Sc$_3$TiRu$_4$ (R-3m) was studied in r2SCAN, where its Fermi-level density of states equals 0.66 per eV per atom.

Within HSE06, Rb$_2$Mg$_2$S$_3$ (C2/m) is found to have a calculated min. direct gap of 3.44 eV and a calculated band gap including spin-orbit coupling of 3.38 eV.

Within r2SCAN, the 193Ir Mössbauer parameters of Mg$_3$Ir$_2$In$_2$ (R-3m) is found to have an Ir isomer shift relative to Ir metal of 0.35 mm/s.

Within r2SCAN, Pd$_3$PtGe$_4$ (Pm) is found to have a germanium 4p occupation number per atom of 2.6 and a normalized first moment of the occupied Ge 4p projected density of states about E$_F$ of -4.14 eV.

Within r2SCAN+rVV10, C$_{14}$H$_9$IN$_4$O$_2$ (P2$_1$) is found to have an average Bader charge of C of 0.09 e, an average Bader charge of H of 0.09 e, an average Bader charge of O of -0.48 e, an average Bader charge of N of -0.31 e and an average Bader charge of I of 0.13 e.

NbCuGeSi (P4/nmm) was studied in r2SCAN, where its orbital-resolved DOS at E$_F$ for Nb 4d (eV⁻¹ per Nb atom) equals 0.60, its orbital-resolved DOS at E$_F$ for Cu 3d (eV⁻¹ per Cu atom) equals 0.043, its orbital-resolved DOS at E$_F$ for Ge 4s (eV⁻¹ per Ge atom) equals 0.057, its orbital-resolved DOS at E$_F$ for Ge 4p (eV⁻¹ per Ge atom) equals 0.069 and its orbital-resolved DOS at E$_F$ for Si 3p (eV⁻¹ per Si atom) equals 0.086.

Mn$_2$HfTe$_4$ (C2/m) was studied in r2SCAN+rVV10, where its incompressibility equals 47 GPa.

Within r2SCAN+U, AgMn$_2$PaO$_6$ (R3) is found to have a heat of formation of -2.3 eV/atom.

Within r2SCAN, Gd3Ni6Ga2 (Im-3m) is found to have an elastic stiffness constant C$_{11}$ of 159 GPa, an elastic stiffness constant C$_{12}$ of 82.6 GPa and an elastic stiffness constant C$_{44}$ of 70.1 GPa.

BaSr$_2$Hf$_2$O$_7$ (I4/mmm) was studied in r2SCAN, where its conduction-band density-of-states effective mass equals 0.99 m0, its N$_c$ at 300 K equals 2.5e+19 cm⁻³, its energy offset of the second conduction band from the first equals 0.16 eV, its hole effective mass equals 1.9 m0, its density of states effective mass of holes equals 3.1 m0 and its valence band effective density of states N$_v$ at 300 K equals 1.4e+20 cm⁻³.

Within r2SCAN, La$_3$Au$_2$Sn$_4$ (C2/m) is found to have a CIELAB lightness L* of 73, a colour parameter a* of -1, a color parameter b* of -1 and a CIELAB chroma of 1.

Within HSE06, C6H3O2NCl2 (P-1) is found to have a calculated band gap of 3.3 eV.

Gd$_2$Be$_2$GeO$_7$ (P-42$_1$m) was studied in r2SCAN, where its ΔE to next VB (same spin) equals 0.00 eV.

Within r2SCAN, V (Pmma) is found to have a shortest V–V distance of 2.45 Å.

C$_{14}$H$_{17}$FN$_2$O$_2$S (P2$_1$) was studied in r2SCAN+rVV10, where its average Bader charge of C equals 0.22 e, its average Bader charge of H equals 0.06 e, its average Bader charge of O equals -1.28 e, its average Bader charge of N equals -1.17 e, its average Bader charge of S equals 1.59 e and its average Bader charge of F equals -0.69 e.

GaCr$_2$V$_2$S$_8$ (Imm2) was studied in r2SCAN, where its volume equals 18 Å³/atom.

Fe$_3$Te$_2$Se (Cmm2) was studied in r2SCAN+rVV10, where its formation energy relative to the convex hull equals 1 meV/atom, its E$_{coh}$ equals 3.94 eV/atom, its crystal density equals 5.86 g/cm³ and its formation enthalpy with spin-orbit coupling equals -0.188 eV/atom.

Within r2SCAN, LaMn8P5 (Pmmn) is found to have a magnetic moment of 0.2 μB/atom.

Within r2SCAN, CrRh$_3$As$_4$ (Pm) is found to have a magnetic moment of 0.0 μB/atom.

The 151Eu Mössbauer parameters of EuGa$_2$Te$_4$ (Cccm) was studied in r2SCAN+rVV10, where its Eu isomer shift relative to EuF$_3$ equals -12.8 mm/s, its nuclear quadrupole coupling constant of europium equals 5.19 mm/s, its europium electric field gradient (V$_{zz}$) equals 4.13 ×10²¹ V/m² and its quadrupole asymmetry parameter for europium equals 0.72.

Ag$_2$InAsTe$_4$ (I-4) was studied in r2SCAN+rVV10 (remark: elastically unstable), where its elastic stiffness constant C$_{16}$ equals -0.9 GPa.

MgAg$_7$In$_2$Sn$_2$ (I4/mmm) was studied in r2SCAN, where its indium electric field gradient (V$_{zz}$) equals -10.9 ×10²¹ V/m², its quadrupole asymmetry parameter for indium equals 0.00, its abs(C$_Q$) for In equals 203 MHz, its highest zero-field quadrupole resonance frequency of the In nuclei equals 33.8 MHz, its tin electric field gradient (V$_{zz}$) equals -7.71 ×10²¹ V/m² and its quadrupole asymmetry parameter for tin equals 0.02.

Within r2SCAN, CrFe3Sb4 (P-3m1) is found to have a magnetic moment of 0.0 μB/atom.

Within r2SCAN, YPtIn2 (Cmcm) is found to have a density of states at the Fermi level with spin-orbit coupling of 0.38 per eV per atom.